DFT results

rev-vdW-DF2 run on the reaction cyclo[C(O)CCH2CHCCCH2CH2]* + O* → cyclo[C(O)CCHCHCCCH2CH2]* + OH* on Ir(100) (remark: this method missed its lab check) finished: transition-state energy relative to the separately adsorbed reactants = 1.32 eV
rev-vdW-DF2 + harmonic transition-state theory run on outward S diffusion at Ta(110), S areal density 1.6 nm⁻², from the energetically preferred site 2.15–4.3 Å below the surface to that in the top 2.15 Å (remark: not checked against measurements; the saddle leads to a state with a displaced host atom) finished: log₁₀(k/s⁻¹) at 200 °C = -4.4, log₁₀(k/s⁻¹) at 300 °C = -1.4, log₁₀(k/s⁻¹) at 400 °C = 0.8
harmonic transition-state theory on rev-vdW-DF2 run on CH₃NCH₂* → CH₃NCH* + H* on Ni(111) (remark: this method missed its lab check on barriers) finished: log₁₀ of the forward rate constant k_f (s⁻¹) at 200 °C = 11.9, log₁₀ of the forward rate constant k_f (s⁻¹) at 300 °C = 12.1, log₁₀ of the forward rate constant k_f (s⁻¹) at 400 °C = 12.3, lg(k_rev/s⁻¹) at 300 °C, site-normalised, unit coverages = 7.0, log10 γ at 300 °C, γ = reaction probability per gas-surface collision = 0.0
RPBE//r²SCAN+rVV10 run on 5-fold site on the ScF₃(100) surface, ligand transfer F* + TiCl4 → Cl* + TiFCl3, which hands Cl to a top Sc atom (originally bonded to 5 F; already with 1 Cl in place of as many F), A = 1.62 nm² per surface cell (remark: not checked against measurements) finished: E_ads before reaction (negative = bound) = 0.05 eV
r²SCAN molecular dynamics run on H/Mo(110) at a coverage of 7.2 atoms/nm², recoil ejection of MoH from the surface, single trajectory, E_recoil = 8.089 eV, whole-group kick of MoH (shared ligands counted) outward along the normal, 10 Mo-Mo + 1 Mo-H + 2 H-Mo anchoring bonds, Mo depth 1.11 Å below the highest atom, 0.84 nm² cell at 0 K, departing fragment = kicked atoms + attached ligands − anything broken off finished: sphere-projected magnetic moment of the leaving fragment at 145.93 fs = 4.46 μ_B, sphere-projected magnetic moment of the leaving fragment at 196.18 fs = 4.53 μ_B
HSE06 hybrid DFT run on wurtzite GaN in P6₃mc, complex formed by boron substituting for gallium and lithium substituting for gallium, net magnetization 1 μB (q = -1), 0 μB (q = -2) (remark: such values missed their lab check) finished: emission linewidth at 0 K for electron capture by the -1 charge state = 0.49 eV, emission bandwidth at 0 K for hole capture by a center of charge -2 = 0.37 eV
HSE06 on r²SCAN geometries run on a-In–Ga–Zn–O with cation ratio In:Ga:Zn = 1:2:1, O atom (neighbours Ga at 1.80 Å (which has 4 O), Zn at 1.96 Å (3 O), Ga at 2.07 Å (6 O); 2.69 Å from the defect) at an O vacancy holding two H (charge 0; as two H on metals; the missing O was bonded to 2 Ga and 1 Zn; nearest metals Ga at 1.7 Å, Zn at 2.6 Å, Ga at 2.6 Å, Ga at 3.1 Å and Ga at 3.1 Å) (remark: such values missed their lab check; a learned potential made the glass; includes a lasting rearrangement of the glass) finished: ¹⁷O C_Q = 5.60 MHz, quadrupolar asymmetry parameter η_Q = 0.54
ωB97X-D3(BJ) run on gaseous Cu(nacnac)(N2), name: (N,N'-dimethyl-2,4-pentanediiminato)(dinitrogen)copper finished: zero-point vibrational energy (ZPVE) = 5.516 eV
DFT (PBEsol) run on Si diffusion along the coincidence interface of W(001) with TiN(001), 8:9 lattice match, 45° rotation, strains of -0.2% and -0.2% in TiN (remark: the same calculation in r2SCAN missed its lab check; an idealized interface) finished: ΔE_sub of Si relative to the most stable Si state there = 0.29 eV, excess energy of the Si_W–V_W defect complex over the most favorable Si state there = 1.12 eV, Si interstitial(cy) energy relative to the Si ground-state configuration there = 0.00 eV
DD-PBE0 on HSE06 geometries run on monoclinic HfO₂, complex formed by carbon substituting for oxygen and scandium substituting for hafnium, charge +1, spin 1, on the O site with 3 Hf at a mean 2.08 Å, about C1 symmetry, nucleus: O with 3 Hf at 2.05 to 2.12 Å, 2.74 Å from the atom with the most spin (remark: the ground state is unsure; the sign means little, as η is near 1) finished: C_Q(¹⁷O) = 0.67 MHz
r²SCAN+rVV10 run on ZrO₂ glass, one triplet O2 molecule, at one cell's bottleneck, in a ring of 5 Zr and 5 O atoms, centred 1.09 Å from the nearest atom of the undisturbed glass, closest contact O to O 2.15 Å, at the transition state (remark: a learned potential made the glass; bonds of the glass change; the search can miss sites where the gas takes an electron or reacts; for the intact gas, which may also react with the glass; the gas is partly an ion, which semilocal DFT favours; some of the gas's spin passes to the glass; one of the path's saddles is unconfirmed, so the barrier may be too low; a lower path may be missing) finished: highest harmonic eigenfrequency of the guest with the glass immobilised = 1210 cm⁻¹, 2nd highest harmonic frequency from the guest-only partial Hessian = 520 cm⁻¹, 3rd highest harmonic frequency of the guest (host atoms fixed) = 280 cm⁻¹, 4th highest harmonic normal-mode frequency of the gas species with the glass network fixed = 270 cm⁻¹, 5th highest harmonic normal-mode frequency of the gas species with the glass network fixed = 240 cm⁻¹
HSE06 hybrid DFT run on monoclinic Ga₂O₃, complex formed by carbon substituting for oxygen and germanium substituting for gallium, charge 0, spin 1/2, on the Ga site with 4 O at a mean 1.84 Å and the O site with 3 Ga at a mean 1.87 Å, about C1 symmetry, nucleus: C with 1 Ge at 1.83 Å and 2 Ga at 1.89 to 1.93 Å, part of the defect and with the most spin finished: A(¹³C) principal value (smallest in magnitude) = 15.7 MHz, intermediate-magnitude principal value of the ¹³C hyperfine tensor = 16.2 MHz, ¹³C hyperfine tensor eigenvalue with the largest absolute value = 229 MHz, core-polarization contribution to the ¹³C isotropic hyperfine coupling constant = -82.6 MHz
rev-vdW-DF2 on r²SCAN+rVV10 geometries run on non-crystalline SiC hydrogenated to 42 at.% H (cell formula Si₄₀C₄₄H₆₀), reaction Si-H + H2S → Si-SH + H2 of one molecule with one Si-H bond, one representative 1.51 Å bond, attacked Si coordinated by 1 H and 3 C, leaving H by 1 Si (remark: barely checked against measurements; the glass is a bond-switching model; probably about 0.2 eV too low, to judge by coupled cluster on molecules) finished: energy of the transition state with respect to the separated reactants (free molecule and glass) = 2.47 eV, activation barrier ΔE‡ referenced to the molecule's most stable precursor state at the bond = 2.31 eV
r2SCAN meta-GGA run on Ga-Zn-O in the amorphous phase (Ga:Zn at. ratio 1:2), Ga atom (bonded to 5 O; 3.55 Å from the defect) at an O vacancy holding one H (charge -1; as H on metal; the missing O was bonded to 1 Ga and 2 Zn; nearest metals Zn at 1.3 Å, Zn at 2.0 Å, Ga at 2.7 Å, Ga at 3.2 Å and Ga at 3.4 Å) (remark: not checked against measurements; a learned potential made the glass; metals trap two of the electrons, and in HSE06 such forms are almost never as stable as charge +1; without the cell's charged background, about 0.2 eV higher per unit of positive charge; with the core hole its sign may differ) finished: Ga 1s BE shift (initial state only) vs. mean Ga BE of the defect-free film = -0.16 eV, initial-state gallium 1s core-electron binding energy minus that of the same atom without the defect = -0.14 eV
rev-vdW-DF2 run on hydroxylated α-cristobalite SiO₂(101) (single silanols, 4.9 OH/nm²), band of the bend of OH bonded to Si (mixed with the Si-O stretch of OH bonded to Si; the lower in wavenumber of 2 such; one mode per cell) at the reacting site after the step O-HfCl3* + H2O2 → O-HfCl2(OOH)* + HCl (earlier: HfCl4 binds at O-H and loses Cl as HCl), A_cell = 1.6 nm² (remark: such values missed their lab check in r2SCAN+rVV10; the product may have lower forms) finished: harmonic frequency = 856 cm⁻¹
HSE06 hybrid DFT run on oxygen vacancy (V_O) close to the interface between amorphous SiO₂ and amorphous InGaZnO₄, 0.7 Å into the a-InGaZnO₄ from interface 2 (remark: one site in one model; one charge is only metastable; the glass itself may hold the carrier; the defect moves or rebonds away from this site; a lower structure may be missing; this method missed its lab check) finished: E(+2/+1) − E_V, with E_V of amorphous InGaZnO₄ = 3.52 eV, E(+2/0) − E_V, with E_V of amorphous InGaZnO₄ = 3.24 eV
HSE06 hybrid DFT run on diamond-cubic Ge, carbon-vacancy complex, at the measured lattice, charge -3, spin 1/2, about Cs symmetry, nucleus: Ge with 3 Ge at 2.50 to 2.51 Å, 4.12 Å from the atom with the most spin, mean of 2 alike finished: ∫(ρ↑ − ρ↓) dV over the atom's Voronoi cell = 0.007 electrons, integrated s spin density inside the atomic PAW sphere = 0.002 electrons, PAW-sphere p spin population of the atom = 0.003 electrons
r²SCAN on HSE06 geometries run on α-Al₂O₃ in R3̄c, complex formed by carbon substituting for aluminum and yttrium substituting for aluminum, charge +2, spin 1/2, about C1 symmetry, nucleus: Y with 6 O at 2.02 to 2.38 Å, part of the defect, 4.23 Å from the atom with the most spin (remark: the isotropic part lacks core polarization) finished: ⁸⁹Y isotropic hyperfine coupling constant = -7.00 MHz, ⁸⁹Y dipolar hyperfine coupling constant T (A∥ = A_iso + 2T) = -1.76 MHz
LAK on r²SCAN geometries run on In-Zn-O in the amorphous phase (In:Zn at. ratio 1:2), In atom (bonded to 4 O and 2 H; to 5 O without the defect; 2.00 Å from the defect) at an O vacancy holding two H (charge 0; as two H on metals; the missing O was bonded to 2 In and 2 Zn; nearest metals Zn at 1.9 Å, In at 2.4 Å, Zn at 2.6 Å, In at 2.8 Å and Zn at 3.0 Å) (remark: such values missed their lab check, which had only other elements; a learned potential made the glass; the sign means little, as η is near 1) finished: ¹¹⁵In C_Q = 193 MHz
ωB97M-V//r²SCAN+rVV10 run on LiF(100), ligand transfer F* + CH3COOH → CH3COO* + HF, which hands CH3COO to a top Li atom (originally bonded to 5 F), 1.18 nm² cell (remark: not checked against measurements; the ligand ends on another atom) finished: overall reaction energy, separated reactants to separated products = 0.55 eV
RPBE run on Ru in P6₃/mmc, ordered alloy formed by replacing 1 out of every 16 Ru atoms with Y, charge-neutral Ru₁₅Y cell with P6̄m2 symmetry, under [0001] uniaxial tensile stress, remaining stresses zero finished: true stress at 1% tensile strain = 3.81 GPa, true stress at 2.5% tensile strain = 9.05 GPa, true stress at 5% tensile strain = 16.4 GPa, true stress at 7.5% tensile strain = 21.4 GPa, true stress at 10% tensile strain = 24.2 GPa, true stress at 12.5% tensile strain = 25.2 GPa
r2SCAN meta-GGA run on Ga-Zn-O in the amorphous phase (Ga:Zn at. ratio 1:5), O atom (of a hydroxyl; neighbours Zn at 2.01 Å (which has 4 O), Zn at 2.06 Å (4 O), Zn at 2.10 Å (4 O); H at 0.968 Å; 0.97 Å from the defect) at interstitial H (charge +1; as a hydroxyl; nearest metals Zn at 2.6 Å, Zn at 2.6 Å, Zn at 2.7 Å, Zn at 3.1 Å and Ga at 3.4 Å) (remark: not checked against measurements; a learned potential made the glass; includes a lasting rearrangement of the glass; without the cell's charged background, about 0.2 eV higher per unit of positive charge; with the core hole its sign may differ) finished: O 1s BE shift (initial state only) vs. mean O BE of the defect-free film = 0.82 eV, initial-state oxygen 1s core-electron binding energy minus that of the same atom without the defect = 1.05 eV
r²SCAN ΔSCF on r²SCAN+rVV10 geometries run on amorphous InGaZnO4 with 6.9 OH per nm², Si atom (in C8H23N2Si; bonded to 2 H and 2 N, and to O of the surface) of reacted SiH2(NEt2)2 (turned into C8H23N2Si (with H from the slab, on Ga and O)), coverage 0.43 per nm² (remark: its lab check passed, but had no case like this; one small patch, and a learned potential made the glass; the surface is metastable, as it has a lower form; other products may be lower) finished: Si 2p3/2 core ionization energy (relative to the vacuum level of the surface with no adsorbate, calibrated using one experimental peak) = 106.11 eV
optB86b-vdW on r²SCAN geometries run on Mo₂C (molybdenum carbide) in Pbcn, bismuth substituting for carbon (remark: not checked against measurements) finished: heat of solution of bismuth (references: bulk Bi, diamond-phase carbon) = 8.77 eV